At the SevenNet-0 (machine-learned potential) level, rhombohedral Zr6CSn (space group No. 148) shows a c44 of 14.15 GPa, a Poisson's ratio (Hill) of 0.413, a longitudinal sound speed in the polycrystalline material of 4.062 km/s, a polycrystalline shear wave velocity of 1.562 km/s and an elastic Debye temperature θD of 190.7 K.
According to SevenNet-0 (machine-learned potential), tetragonal Nb8Cd (space group No. 139) has a c44 of 9.56 GPa, a Poisson's ratio (Hill) of 0.470, a longitudinal sound speed in the polycrystalline material of 4.374 km/s, a polycrystalline shear wave velocity of 1.040 km/s and an elastic Debye temperature θD of 133.0 K.